crystal, system, functional, remark, result
hydrogen-terminated silicon (110) surface with one H atom on each topmost Si, "reaction Si-H* + Ru(dmbd)(CO)3 → Si-Ru(CO)3(dmbd·H)* (Ru(dmbd)(CO)3 = tricarbonyl(2,3-dimethylbutadiene)ruthenium), cell footprint 1.25 nm²", rev-vdW-DF2//r2SCAN+rVV10, not checked against measurements, reaction energy (from the separated reactants to the adsorbed products) 0.47 eV
"disordered RuO2 layer on Ru(0001), with 3.8 OH per nm² (a model of ruthenium's native oxide)", "reaction C5H7O2* + H* → Hacac at a full inhibitor layer of acetylacetone (enol) (bound by Hacac + OH* → C5H7O2* + H2O; 2.5 per nm²), 1.57 nm² cell", rev-vdW-DF2//r2SCAN+rVV10, r2SCAN+rVV10 missed its lab check on layers' densities and losses; its electronic state is in doubt; one patch of a glass that a learned potential made; other bonds change too, reaction energy (to the adsorbed products) 1.78 eV; reaction energy (to the separated products) 2.65 eV; desorption energy of the gaseous product 0.87 eV